Calculated properties

Hf_Mo with an adjacent S vacancy in freestanding single-layer 2H-MoS₂ | rev-vdW-DF2 (remark: such values missed their lab check) | charge-state transition level (+1/0) referenced to the VBM: -0.21 eV | charge-state transition level (+1/0) under the CBM: 1.94 eV | position of the +1/0 defect transition level relative to E_vac: -6.37 eV | charge-state transition level (0/−1) referenced to the VBM: 0.65 eV | charge-state transition level (0/−1) under the CBM: 1.08 eV | position of the 0/-1 defect transition level relative to E_vac: -5.51 eV
clean 2×1-reconstructed Si(001) surface, band of the wag of SiH2 bonded to C and Ge (mixed with the rock of CH3 bonded to Si; one mode per cell) at the reacting site after the step SiH3CH3(g) → SiH2CH3* + H* (at neighbouring atoms of two dimers in one row (bare Si and bare Ge)), slab model with a cell area of 2.4 nm² | PBEsol (remark: the product may have lower forms) | harmonic vibrational frequency: 636 cm-1
hydrogenated amorphous silicon carbonitride (SiCN:H) with 21% H (modelled as Si46N32C26H28), reaction Si-N + NH3 → Si-NH2 + H-N of one molecule with one Si-N bond, at one 1.86 Å bond picked as typical, with the attacked Si bonded to 2 N and 2 C, and the leaving N to 3 Si at angles of 117° and 128° to the bond | rev-vdW-DF2 on r²SCAN+rVV10 geometries (remark: the same calculation in r2SCAN+rVV10 missed its lab check on reaction energies; the glass is a bond-switching model; other bonds change too; this glass's gap and easiest reactions may be those of defects; counted from a lower form of the glass) | product-state energy with the free molecule plus empty glass as the zero of energy (negative = more stable): 1.30 eV
amorphous InGaZnO4 of low density (5.24 g/cm³), Zn atom (bonded to 4 O at 1.92 to 2.06 Å), defect-free, quenched sample 2 | r2SCAN (remark: such values missed their lab check; a learned potential made the glass) | zinc-67 quadrupolar coupling C_Q: -25.9 MHz | asymmetry ηQ of the quadrupole coupling tensor: 0.24
CH₄(ads) → CH₃(ads) + H(ads) on Al-terminated Al₃Ti(110) | r²SCAN+rVV10//rev-vdW-DF2 (remark: the same calculation in rev-vdW-DF2 missed its lab check) | Ea from the adsorbed reactant: 1.70 eV | saddle-point energy with respect to the gaseous reactant: 1.57 eV
gaseous GaMeEt, name: ethyl(methyl)gallium | ωB97M-V without VV10//ωB97X-D3(BJ) (remark: not checked against measurements) | mean static electronic polarisability: 11.9 Å^3
platinum (111) surface, bare before adsorption, with 7.5 × 10¹⁴ Br atoms/cm² adsorbed, removal of one surface atom as PtBr2(g), in-plane supercell area: 0.80 nm2 | r²SCAN+rVV10 (remark: not checked against measurements; a rebuilt layer, which a real surface needn't reach; an upper bound) | minimum removal energy over the sites sampled, any ligands coming from the surface: 3.66 eV
CaF₂ (Fm3̄m, No. 225), C1 (fluorite) structure, fully relaxed tensile deformation in the [110] direction | r2SCAN | min. phonon freq. (7.5% tensile strain, small-supercell q-points, excl. Γ acoustic modes, imaginary if < 0): 2.66 THz | min. phonon freq. (10% tensile strain, small-supercell q-points, excl. Γ acoustic modes, imaginary if < 0): 1.59 THz
β-Si₃N₄(0001) surface with 6.0 NH₂/nm² and 6.0 NH/nm², reaction N-Hf(NEtMe)3* + N2H4 → N-Hf(NEtMe)2(NHNH2)* + HNEtMe (co-reactant's ligand exchange; following N-H* + Hf(NEtMe)4 → N-Hf(NEtMe)3* + HNEtMe; the grafted Hf is bonded to one NH and one NH2 of the surface), 1.50 nm² simulation cell | r²SCAN+rVV10 | product-state bond length of the newly formed Hf–N bond: 2.03 Å
clean (010) face of orthorhombic NiSi (Pnma, shortest axis b), C atom (in CH3; bonded to 3 H, and to Si of the surface) of reacted AlMe2Cl (split into CH3AlCl (on Ni and Si) and CH3 (on Si)), adsorbate coverage of 0.89 per nm² | r²SCAN+rVV10 (remark: the thin slab distorts; the surface is metastable, as it has a lower form; other products may be lower) | d_C-H: 1.09 Å | adsorbate–substrate bond distance d(C–Si): 1.89 Å | height above the topmost non-hydrogen atom of the adsorbate-free surface: 2.0 Å
amorphous SiO2 with 4.1 OH per nm², band of the antisymmetric Si-Cl stretch of Cl bonded to Si (3 modes per cell) at the reacting site after the step O-H* + Si2Cl6 → O-Si(SiCl3)Cl2* + HCl (SiCl3 = trichlorosilyl), 1.5 nm² cell | r²SCAN+rVV10 (remark: one small patch, and a learned potential made the glass; the product may have lower forms) | mean bond distance of the stretching bonds: 2.036 Å | Cartesian IFC between the bonded atoms in the bond direction: 15.8 eV/Å²
gas-phase dissociative ionization e⁻ + CH2Ph → Ph⁺ + CH2 + 2 e⁻, parent molecule: benzyl radical | CCSD(T)//ωB97X-D3(BJ) (remark: not checked against measurements) | thermochemical threshold Eth(0 K): 13.47 eV
one Sb atom on free-standing graphene with a six-atom hole (one ring) whose 6 rim atoms each carry one F | r²SCAN+rVV10 (remark: not checked against measurements; a trap on the path costs more to leave; the highest hop lies on one face, not in the crossing; assumes that the spin changes freely) | out-of-plane migration barrier through the layer from the landing site: 1.63 eV
Si-Si oxidation in the SiH₂(SiH₃)-SiH₃ silicon cluster model by Br₂(aq), +3 explicit H2O, 1 M etchant, 1-step oxidation | PBE0-D3(BJ)/SMD//B3LYP-D4 (remark: this method missed its lab check) | ΔG of the reactant complex vs. separated reactants (25 °C): 29.0 kJ/mol | Gibbs energy of the transition state relative to the separated reactants (Si-Br forms, Si-O forms, Si-Si breaks and Br-Br breaks, 25 °C): 61.6 kJ/mol | G_rel of the product complex (25 °C, reference: infinitely separated reactants): -266.9 kJ/mol
Ti_Si antisite 5.1 Å below the Si/Ti-terminated Ti₅Si₃(0001) surface | r²SCAN+rVV10 on rescaled rev-vdW-DF2 geometries (remark: the same calculation in rev-vdW-DF2 missed its lab check on pure metals; the slab may have a lower magnetic state) | substitutional formation energy E_form (Ti supplied by solid titanium, Si removed to solid silicon): 3.23 eV
beta-Ga₂O₃ (C2/m, No. 12), substitutional silver impurity at the gallium site (Ag_Ga), 6-fold O-coordinated Ga site, mean distance 2.00 Å, total magnetic moment 1 μB for q = +1 and 2 μB for q = 0 | r²SCAN + one-dimensional multiphonon theory with HSE06 coupling (remark: the host also self-traps holes; such values missed their lab check badly, and real capture can be far faster) | hole capture cross section by direct multiphonon emission at 300 K for the defect in charge state 0: 3.3e-15 cm²
SiBr₃Cl adsorbed on Si-terminated t-MoSi₂(112) | RPBE//rev-vdW-DF2 (remark: the same calculation in rev-vdW-DF2 missed its lab check) | adsorbate binding energy (negative = attractive): 0.26 eV | formation energy w.r.t. HCl(g) + SiH₄(g) + HBr(g) + H₂(g): -2.39 eV
gas-phase reaction Zn(OMe)2 + HF → ZnF(OMe) + MeOH | transition-state theory on PBE0-D3(BJ) (remark: not checked against measurements; the saddle lies below the separated products; the reactants first form a complex; the barrier from the reactants' complex may be much higher; at the collision or kT/h limit) | log10 of the rate per molecule in s⁻¹ at a co-reactant partial pressure of 100 Pa and 300 °C: 6.9
Al_6 cluster on a 1T-PtSe₂ monolayer, minimum-energy configuration found, non-reacted with the surface | rev-vdW-DF2 (remark: the same calculation in r2SCAN+rVV10 missed its lab check; a larger cell may hold a lower, longer shape; rests on an intact structure that is metastable against reacting with the surface) | binding energy per atom relative to isolated adatoms (positive = bound): 0.36 eV | E_(N−1) + E1 − EN (adsorbed clusters and isolated adatom): 0.58 eV | energy per atom above the bulk-metal reference: 0.95 eV | Eb/n relative to isolated gas-phase atoms (positive = bound): 2.40 eV | E_frag (4 + 2 atoms, fragments adsorbed): 0.91 eV | E_frag (3 + 3 atoms, fragments adsorbed): 1.10 eV
Si₀.₇₅Ge₀.₂₅ (001) 2x1, clean, fully strained to Si, in-plane strain −1.0%, reaction BH3(g) → BH2* + H* (dissociative adsorption; BH2 goes to the Ge atom and H to the Si atom) at the two atoms of one dimer (bare Si and bare Ge), 2.36 nm² simulation cell | RPBE//r²SCAN+rVV10 (remark: not checked against measurements; one random arrangement of the alloy; other bonds change too) | energy of reaction, from isolated reactants to product: -1.21 eV
gas-phase reaction [Mg(SMe)2]2 → 2 Mg(SMe)2 | PBE0-D3(BJ) (remark: not checked against measurements) | heat of dissociation at 298 K: 223.8 kJ/mol | entropy of reaction at 298 K and 1 bar: 210 J/(mol K)
rutile O₂Ti (P4₂/mnm, No. 136), substitutional nickel impurity at the titanium site (Ni_Ti) | r²SCAN with HSE06 band edges (remark: a further charge may be stable; this method missed its lab check) | maximum stable charge state: 0.00 e | lowest thermodynamically stable charge state: -2 e
gas-phase dissociative electron attachment e⁻ + iBu → iPr⁻ + CH2, parent molecule: isobutyl radical | r²SCAN-D4//ωB97X-D3(BJ) (remark: not checked against measurements) | thermochemical threshold Eth(0 K): 4.23 eV
Ti(N(CH3)2)CpN adsorbed on N/Ti-terminated TiN(100) | rev-vdW-DF2 (remark: this method missed its lab check) | E_form using solid Ti and CH₄, NH₃ and H₂ gases as references: 4.26 eV
wurtzite-phase ZnO(0001) ALD starting surface with 5.6 bridging hydroxyls (OH) per nm², reaction O-H* + ZnMe2 → O-ZnMe* + CH4 (first ligand exchange), 1.08 nm² simulation cell | r²SCAN+rVV10 (remark: the polar slab has an unscreened field) | product-state bond length of the newly formed Zn–O bond: 1.85 Å
bare Ge(100), with buckled dimers (p(2×2)), C atom (in C9H24HfN3; bonded to 2 H, N and C; one of 3 alike) of the adsorbed product of the step Hf(NEtMe)4 → Hf(NEtMe)3* + NEtMe*, coverage 0.78 per nm² | HSE06 ΔSCF on r²SCAN+rVV10 geometries (remark: its lab check passed, but had no case like this; the product may have lower forms) | C 1s core-electron binding energy (CEBE) from the adsorbate-free substrate's vacuum level on a scale anchored to one measured line: 290.79 eV
clean Ru(0001) surface, reaction HfCp(NMe2)3 → C11H22HfN3* + H* (by C-H scission; HfCp(NMe2)3 = (cyclopentadienyl)tris(dimethylamido)hafnium) at a full inhibitor layer of methanesulfonic acid (bound by MeSO3H → CH3SO3* + ½ H2; 5.7 per nm²), surface cell area 1.57 nm², p = 10 Pa | transition-state theory on r²SCAN+rVV10 (remark: not checked against measurements; a higher saddle may lie on the way; an inhibitor lifts off the surface, over an unknown barrier; includes a rearrangement of the surface; the inhibitors move aside, over an unknown barrier; with estimated vibrations) | Arrhenius activation energy for reaction from the adsorbed state (250 °C): 1.22 eV | log10 A (s⁻¹), reaction from the adsorbed state, 250 °C: 8.4 | log10 k_fwd (k_fwd in s⁻¹, adsorbed reactant) at 250 °C: -3.4 | log10 of the reaction probability per surface collision at 250 °C: -16.2
Al₂O₃/Al₀.₂₅Ga₀.₇₅N(0001), Al atom (bonded to 1 F at 1.69 Å, 2 O at 1.74 to 1.81 Å and 1 N at 1.82 Å; bonded to the added F; 0.7 Å into the amorphous Al2O3 from the interface at the N face (000-1) of Al0.25Ga0.75N) at an O vacancy with added 2 F (charge 0; 1.2 Å into the amorphous Al2O3 from the interface at the N face (000-1) of Al0.25Ga0.75N) in a stack | PBEsol ΔSCF on HSE06 geometries (remark: atoms' shifts narrowly missed their lab check; one small model of the interface; the glass has partly ordered; the frozen core made Al's shifts 12% off in test molecules; includes this model's interface dipole) | Al 2p binding energy shift referenced to the average in the interior of defect-free Al₀.₂₅Ga₀.₇₅N: 1.30 eV | initial-state part of ΔEB(Al 2p) w.r.t. the mean EB of interior sites in Al₀.₂₅Ga₀.₇₅N with the defect absent: 0.79 eV | contribution of final-state effects to the aluminum 2p XPS peak shift from the mean position inside the Al₀.₂₅Ga₀.₇₅N without the defect: 0.51 eV
gaseous SiH3(OtBu), name: (tert-butoxy)silane | ωB97X-D3(BJ) | stockholder (Hirshfeld) charge on Si: 0.36 e | Hirshfeld atomic charge of each terminal H bound to the Si centre: -0.09 e | Hirshfeld charge of the tert-butoxy group: -0.11 e
H-free amorphous silicon oxycarbide with 9 at.% C (Si₄₂C₁₀O₆₄ model), one CO2 molecule, at rest in the lowest-energy site of one cell, centered 2.86 Å from the nearest atom of the pristine glass, shortest contact C–O 2.86 Å | r²SCAN+rVV10 (remark: the glass is a bond-switching model; for the intact gas, which may also react with the glass) | highest harmonic vibrational wavenumber of the guest in the rigid glass: 2410 cm-1 | 2nd highest harmonic vibrational wavenumber of the guest in the rigid glass: 1350 cm-1 | harmonic vibrational frequency of the guest's 3rd highest mode with the glass atoms frozen: 640 cm-1 | 4th highest harmonic vibrational wavenumber of the guest in the rigid glass: 630 cm-1 | 5th highest harmonic vibrational wavenumber of the guest in the rigid glass: 130 cm-1 | 6th highest harmonic vibrational wavenumber of the guest in the rigid glass: 110 cm-1
GaN (P63mc), ordered alloy with In on 1 of 6 Ga sites, wurtzite structure, neutral Ga5InN6 cell of symmetry P31m, in tension along [0001], other stresses relaxed | r2SCAN | true stress at 1% tensile strain: 3.24 GPa | true stress at 2.5% tensile strain: 7.98 GPa | true stress at 5% tensile strain: 15.6 GPa | true stress at 7.5% tensile strain: 22.5 GPa | true stress at 10% tensile strain: 28.0 GPa | true stress at 12.5% tensile strain: 30.8 GPa
a-Y₂O₃, reaction Y-O + HF → Y-F + H-O of one molecule with one Y-O bond, site: one bond selected for low TS energy, length: 3.91 Å, attacked Y neighbours: 5 O, leaving O neighbours: 3 Y, angles to the bond at O: 81°, 89°, 136° | r²SCAN+rVV10 (remark: this method missed its lab check on reaction energies; a learned potential made the glass; other bonds change too; the search is unsure in glasses with a metal; the molecule falls apart with no barrier; the attacked bond doesn't fully break; counted from a lower form of the glass) | product-state energy with the free molecule plus empty glass as the zero of energy (negative = more stable): -2.04 eV